We ran DFT-PBEsol on HfRh$_{4}$In$_{2}$Si [P4/mmm] and found that its DOS within ~0.2 eV of E$_{F}$ is 0.488 states/eV per atom.

We ran r2SCAN+rVV10 on Mo$_{5}$Ni$_{2}$ [C2/m] (under 6 GPa) and found that its DOS within ~0.2 eV of E$_{F}$ is 0.763 states/eV per atom.

When Nb2Ru3Co [R-3m] is calculated with DFT-PBEsol, the DOS within ~0.2 eV of E$_{F}$ is 1.219 states/eV per atom.

We ran AM05 on bcc V (+2% (111) biaxial strain, out-of-plane dimension fixed) and found that its DOS within ~0.2 eV of E$_{F}$ is 1.816 states/eV per atom, its mean Fermi velocity ⟨v$_{F}$⟩ is 3.887 10⁵ m/s, its strain energy is 11.89 meV atom⁻¹ and its mean in-plane normal stress in the tension-positive convention is 7.342 GPa.

We ran optB88-vdW on Hf$_{4}$Si$_{2}$GeZn [P-6m2] and found that its DOS within ~0.2 eV of E$_{F}$ is 0.563 states/eV per atom.

We ran LAK on MgMnZn2N [P4/mmm] (lattice parameters set to MgMnNi2N values) and found that its DOS within ~0.2 eV of E$_{F}$ is 0.352 states/eV per atom, its degree of spin polarisation around E$_{F}$ is -41.51 % and its highest spin magnetic moment among all atomic sites is 3.260 μ_B.

When Co$_{5}$Ge$_{3}$ [Cmmm] is calculated with v2-sregTM, the DOS within ~0.2 eV of E$_{F}$ is 0.471 states/eV per atom, the degree of spin polarisation around E$_{F}$ is 9.04 % and the highest spin magnetic moment among all atomic sites is 0.738 μ_B.

We ran HLE17 on UMn$_{2}$Ge$_{2}$ [I4/mmm] (+3.6% biaxial strain parallel to (001)) and found that its DOS within ~0.2 eV of E$_{F}$ is 0.632 states/eV per atom, its degree of spin polarisation around E$_{F}$ is -32.41 % and its highest spin magnetic moment among all atomic sites is 3.638 μ_B.

We ran SCAN on Cu$_{2}$RhAl$_{3}$ [P4/mmm] and found that its DOS within ~0.2 eV of E$_{F}$ is 0.335 states/eV per atom.

We ran SCAN+rVV10 on Sn$_{3}$S$_{4}$Te$_{2}$ [P3m1] (+1% biaxial strain parallel to (0001)) and found that its DOS within ~0.2 eV of E$_{F}$ is 0.241 states/eV per atom, its strain energy is 1.600 meV atom⁻¹ and its mean in-plane normal stress in the tension-positive convention is 0.933 GPa.

When ReNi4 [I4/m] is calculated with optB86b-vdW, the DOS within ~0.2 eV of E$_{F}$ is 0.709 states/eV per atom.

When TaNbTe4 [R3m] is calculated with rVV10, the DOS within ~0.2 eV of E$_{F}$ is 0.789 states/eV per atom, the G$_{VRH}$ is 24.02 GPa, the Hill-averaged Young's modulus is 59.79 GPa, the C11 is 102.1 GPa, the C12 is 28.28 GPa and the C13 is 17.92 GPa.